Computed values

FeCa$_3$O$_4$ (space group Pm-3m, cubic) by rSCAN (remark: doubtful: it includes the strain energy of another functional's geometry) => mixing energy relative to CaO and FeO in the Fm-3m structure 105.4 meV per atom